DFT results

| crystal | space group | functional | V/N [Å³/atom] |
|---|---|---|---|
| ZrNF | P-43m | SevenNet-0 (machine-learned potential) | 12 |